With r²SCAN, we obtain for a Ga substitutional on Si (site 2 of 5) in SnSi₅ in #36 (1 out of 30) a substitution energy E_sub of 0.08 eV. Calculations on a Si substitutional on C (next to 3 Ta and 3 Zr) in WTa₂Zr₂C₅ in #12 (1 out of 15) with r²SCAN yield a substitution energy E_sub of 3.49 eV. Calculations on a Ca substitutional on Zn in ilmenite-type SnZnO₃ (1 out of 8) with rev-vdW-DF2 (remark: doubtful: it includes the strain energy of another functional's geometry) yield a substitution energy E_sub of -3.60 eV. Calculations on Zn substituting for Co in Y2CoPtC in P4/mmm (1 in 6) with HSE (remark: doubtful: it includes the strain energy of another functional's geometry) yield a substitution energy E_sub of 0.53 eV. Calculations on Mo substituting for Ta in Y2TaNbO8 in Cm (1 in 4) with r2SCAN+rVV10 yield a substitution energy E_sub of 4.11 eV. With PET-OMat-S (machine-learned potential), we obtain for a Sb substitutional on vanadium in CsCl-type RuV (1 out of 16) a substitution energy E_sub of 0.43 eV. With HSE, we obtain for a Co substitutional on Fe in ZnFe₄W in #216 (1 out of 16) (remark: doubtful: it includes the strain energy of another functional's geometry) a substitution energy E_sub of -0.60 eV. Calculations on a Sc substitutional on Zr in Al₅Ni₂Zr in #12 (1 out of 4) with HSE (remark: doubtful: it includes the strain energy of another functional's geometry) yield a substitution energy E_sub of 0.54 eV. With HSE, we obtain for a Pd substitutional on Si in alpha-quartz SiO₂ in #154 (1 out of 18) a substitution energy E_sub of 11.93 eV. With PET-OMat-S (machine-learned potential), we obtain for Al substituting for Pt in Ba2PtZn3Ga4 in P-4m2 (1 in 4) a substitution energy E_sub of 0.83 eV. Calculations on a Mn substitutional on Zn in AlZn₂Te₄ in #111 (1 out of 8) with PET-OMat-S (machine-learned potential) yield a substitution energy E_sub of 0.39 eV. With DFT-LDA, we obtain for a P substitutional on N in Ni₂W₃N in #213 (1 out of 4) (remark: doubtful: it includes the strain energy of another functional's geometry) a substitution energy E_sub of 4.23 eV.